Computed values

Formula & Case & Method & Remark & Result \\
\hline
hydroxylated monoclinic HfO2(001), with 7.6 bridging OH per nm² & N atom (in C12H29N3Ta; bonded to 2 C and Ta) of the adsorbed product of the step O-H* + Ta(NtBu)(NEt2)3 → O-Ta(NtBu)(NEt2)2* + HNEt2, coverage 0.95 per nm² & HSE06 ΔSCF on r2SCAN+rVV10 geometries & its lab check passed, but had no case like this; the product may have lower forms & core-level N 1s binding energy (from the vacuum level of the adsorbate-free surface, calibrated to one measured line) 402.58 eV \\
β-Si$_{3}$N$_{4}$ (0001) surface without adsorbates & surface N atom (bonded to 2 Si, and to C of the adsorbate; 0.3 Å below the adsorbate-free surface's top heavy atom) beside reacted CHF3 (split into CHF (on N) and 2 × F (on Si)), surface concentration Γ = 0.67 nm⁻² & r2SCAN ΔSCF on r2SCAN+rVV10 geometries & its lab check passed, but had no case like this; the surface is metastable, as it has a lower form; other products may be lower; less sure, as electrons probably drifted into a level that the hole pulls down & core-level N 1s binding energy (from the vacuum level of the adsorbate-free surface, calibrated to one measured line) 405.24 eV; core-level N 1s binding-energy shift (relative to the substrate's own line) 2.61 eV; final-state (screening) part of the N 1s shift (relative to the substrate's own line) 0.11 eV \\
clean Cu(100) & N atom (bonded to N, and to 2 Cu of the surface) of intact adsorbed N2O, surface concentration Γ = 0.99 nm⁻² & r2SCAN ΔSCF on r2SCAN+rVV10 geometries & at best metastable, as a reacted form is lower & core-level N 1s binding energy (from the Fermi level, calibrated to one measured line) 397.28 eV \\
bare Si0.5Ge0.5(100), with buckled dimers (p(2×2)) & N atom (bonded to 3 H, and to Si of the surface) of intact adsorbed NH3, coverage 0.82 per nm² & PBEsol ΔSCF on r2SCAN+rVV10 geometries & one random arrangement of the alloy & core-level N 1s binding energy (from the vacuum level of the adsorbate-free surface, calibrated to one measured line) 406.52 eV \\
pristine AlN (10$\bar{1}$0) facet & surface N atom (bonded to Al, and to C of the adsorbate; 1.9 Å above the adsorbate-free surface's top heavy atom) beside reacted W(CO)6 (split into C6O5W (on Al and N) and O (on Al)), surface concentration Γ = 1.08 nm⁻² & HSE06 ΔSCF on r2SCAN+rVV10 geometries & its lab check passed, but had no case like this; other products may be lower & core-level N 1s binding energy (from the vacuum level of the adsorbate-free surface, calibrated to one measured line) 403.23 eV; core-level N 1s binding-energy shift (relative to the substrate's own line) 2.10 eV \\
Si(100)-p(2×2) (clean, buckled dimers) & N atom (bonded to C and Ta) of intact adsorbed Ta(NtBu)(NEt2)3, surface concentration Γ = 0.42 nm⁻² & HSE06 ΔSCF on r2SCAN+rVV10 geometries & its lab check passed, but had no case like this; at best metastable, as a reacted form is lower & core-level N 1s binding energy (from the vacuum level of the adsorbate-free surface, calibrated to one measured line) 402.37 eV \\
TiN(111) with a full NH adlayer extending the nitrogen sublattice & surface N atom (bonded to 3 Ti, and to Mg of the adsorbate; level with the adsorbate-free surface's top heavy atom) beside the adsorbed product of the step N-H* + MgCp2 → N-Mg(C5H5)* + CpH, surface concentration Γ = 1.08 nm⁻² & RPBE ΔSCF on r2SCAN+rVV10 geometries & its lab check passed, but had no case like this; an idealized termination; the product may have lower forms & core-level N 1s binding energy (from the Fermi level, calibrated to one measured line) 395.73 eV; core-level N 1s binding-energy shift (relative to the substrate's own line) -1.48 eV \\
Ge(100)-(2×1) with two H atoms per dimer, one at each end & N atom (in F2N; bonded to 2 F, and to Ge of the surface) of reacted NF3 (split into F2N (on Ge) and F (on Ge)), surface concentration Γ = 0.78 nm⁻² & HSE06 ΔSCF on r2SCAN+rVV10 geometries & other products may be lower; less sure, as electrons probably drifted into a level that the hole pulls down & core-level N 1s binding energy (from the vacuum level of the adsorbate-free surface, calibrated to one measured line) 406.60 eV \\
hydroxylated α-cristobalite SiO$_{2}$(101) (single silanols, 4.9 OH/nm²) & N atom (in ClH2NOV; bonded to 2 H and V; donating an H bond to O) of the adsorbed product of the step O-VOCl2* + NH3 → O-VOCl(NH2)* + HCl (earlier: VOCl3 binds at O-H and loses Cl as HCl), surface concentration Γ = 0.61 nm⁻² & HSE06 ΔSCF on r2SCAN+rVV10 geometries & its lab check passed, but had no case like this; the product may have lower forms & core-level N 1s binding energy (from the vacuum level of the adsorbate-free surface, calibrated to one measured line) 404.27 eV \\
amorphous InGaZnO4 with 6.9 OH per nm² & N atom (in C7H12NOZr; bonded to 2 C and Zr, and to Ga of the surface) of the adsorbed product of the step O-Zr(C5H5)(NMe2)2* + H2O → O-Zr(C5H5)(NMe2)(OH)* + HNMe2 (earlier: ZrCp(NMe2)3 binds at O-H and loses NMe2 as HNMe2), coverage 0.86 per nm² & PBEsol ΔSCF on r2SCAN+rVV10 geometries & its lab check passed, but had no case like this; one small patch, and a learned potential made the glass; the surface is metastable, as it has a lower form; the product may have lower forms & core-level N 1s binding energy (from the vacuum level of the adsorbate-free surface, calibrated to one measured line) 403.48 eV \\
pristine GaAs (110) facet & N atom (in C6H14N; bonded to 2 C, and to Ga of the surface) of the adsorbed product of the step SiH3(NiPr2) → SiH3* + NiPr2*, surface concentration Γ = 0.74 nm⁻² & r2SCAN ΔSCF on r2SCAN+rVV10 geometries & its lab check passed, but had no case like this; the product may have lower forms & core-level N 1s binding energy (from the vacuum level of the adsorbate-free surface, calibrated to one measured line) 401.76 eV \\
bare anatase TiO2(101) & N atom (bonded to 2 C, and to Ti of the surface) of intact adsorbed pyridine, coverage 0.86 per nm² & HSE06 ΔSCF on r2SCAN+rVV10 geometries & - & core-level N 1s binding energy (from the vacuum level of the adsorbate-free surface, calibrated to one measured line) 405.25 eV \\